Computed values

1. Ga5AlSb6 (P31m, #157): DFT-LDA E_f -0.15 eV/atom
2. ordered Hf0.5Zr0.25Ti0.25O2 (P2, #3): SCAN (remark: doubtful: it includes the strain energy of another functional's geometry) E_f -3.73 eV/atom
3. MgNiTe4 (P21/c, #14): SevenNet-0 (machine-learned potential) E_f -0.36 eV/atom
4. Ru4Pt (P-3m1, #164): DFT-LDA (remark: doubtful: it includes the strain energy of another functional's geometry) E_f 0.04 eV/atom
5. NbSbCl (R3m, #160): PBE+D3(BJ) E_f -0.53 eV/atom
6. In7NP3As3 (Imm2): DFT (PBEsol) E_f -0.10 eV/atom
7. In4B3P7 (R3m, #160): PET-MAD-S 1.6 (machine-learned potential) E_f 0.02 eV/atom
8. HfGeSi2O8 (P2/m, #10): SCAN (remark: doubtful: it includes the strain energy of another functional's geometry) E_f -2.79 eV/atom
9. SiO2 (I41/amd): SevenNet-0 (machine-learned potential) E_f -2.58 eV/atom; vs experimental value: SiO2 (alpha quartz, P3121): formation enthalpy = -910.7 kJ/mol (single crystal, 298.15 K)
10. NaAsNCl (R3m, #160): DFT (r2SCAN) E_f -0.40 eV/atom
11. MoFe6Co (P-6m2, #187): DFT (PBEsol) E_f 0.04 eV/atom
12. In5AlP6 (P3m1): SCAN (remark: doubtful: it includes the strain energy of another functional's geometry) E_f -0.40 eV/atom